First-principles data

Q: What does r²SCAN+rVV10 give for Co<sub>3</sub>Te<sub>4</sub> in C2/m, no. 12?
A: The V/N is 20.6 Å³ per atom.

Q: What does r²SCAN+D4 give for Cu<sub>4</sub>TiS<sub>4</sub> in I-42m, no. 121?
A: The V/N is 16.9 Å³ per atom.

Q: What does r²SCAN give for ScNi<sub>3</sub>B in Pm-3m, no. 221?
A: The V/N is 11.7 Å³ per atom.

Task: estimate the r²SCAN result for Hf3P in I-4.
Answer: V/N 19.0 Å³ per atom